Calculated properties

ZrTiSiGe [Pmm2]; PET-OMat-S (machine-learned potential) (remark: without LO-TO splitting); ω_max(Γ): 355 cm⁻¹
Hf2VN3 [P-3m1]; DFT-PBE; enthalpy of formation: -1.55 eV per atom
WVS4 [P-6m2], -3% equibiaxial strain in (0001); PBE+D3(BJ); out-of-plane strain normal to (0001): 0.978 %
WMoS3Se [P3m1], +2% biaxial strain parallel to (0001), zero out-of-plane strain; PBE0@PBE; theoretical lowest direct bandgap: 2.400 eV
iron monosilicide (FeSi) [P213], at the lattice parameters of RuSi; DFT-PBEsol; density of electronic states g(E) within roughly 0.2 eV on either side of the Fermi level: 0.889 states/eV per atom; spin polarization near the Fermi level: -73.15 %; largest local spin magnetic moment μ_spin: 1.145 Bohr magnetons
Y2TaNbO8 [C2], +2% biaxial strain in the (001) plane; HSE06@PBE; theoretical lowest direct bandgap: 5.967 eV
AlB3P4 [P-43m], under uniaxial strain of +1.5% in the [111] direction, other dimensions fixed; DFT-PBEsol (remark: doubtful); static ε_r: 10.5
InLiO [P4/mmm]; DFT (LDA); density of electronic states g(E) within roughly 0.2 eV on either side of the Fermi level: 0.157 states/eV per atom
ScTaCl8 [P2], +2% equibiaxial strain in (001); r2SCAN+rVV10 (remark: doubtful: it includes the strain energy of another functional's geometry); energy relative to the unstrained structure: 3.782 meV per atom
Al3NPAs [P3m1]; DFT-PBE; Voigt–Reuss–Hill shear modulus: 37.13 GPa; E_Hill: 97.87 GPa; elastic stiffness c11: 130.1 GPa; elastic stiffness c12: 71.99 GPa; elastic stiffness c13: 52.00 GPa; elastic stiffness c33: 199.8 GPa
SiGe5N8 [Pm], +1% equibiaxial strain in (001); DFT (LDA); theoretical energy gap: 2.52 eV
rutile titanium(IV) oxide, +0.75% equibiaxial strain in (001); DFT-PBEsol (remark: doubtful); effective mass of electrons: 0.82 m0; vs experiment: unstrained TiO2 (anatase, I41/amd): electron mass 1 m_e (approximate)
Sr3Ir2O7 [Ccce], +2% uniaxial strain along [100], other dimensions held; SevenNet-l3i5 (machine-learned potential); energy relative to the unstrained structure: 2.922 meV per atom; σ (uniaxial, tension positive): 3.397 GPa
Cs3TaNb2O9 [P4mm]; MACE-MPA-0+D3(BJ) (machine-learned potential); lowest optical phonon frequency at Γ (imaginary shown as negative): 34.26 cm⁻¹
InGaSSe, two-dimensional (2D) nanosheet; SCAN (remark: doubtful); conduction band minimum below the vacuum level: 3.90 eV
greenockite (cadmium(II) sulfide), +1.5% equibiaxial strain in (0001); Stillinger-Weber (force field); energy relative to the unstrained structure: 4.714 meV per atom; mean in-plane stress (negative in compression): 1.984 GPa